* zinc-blende InP in F-43m, gallium-for-indium substitution, uncharged: DFT (r2SCAN) Ga–P interatomic distance (4 closest P neighbours) 2.41 angstrom, spring constant along the Ga–P axis for each of the 4 nearest P atoms 4.8 eV/Å²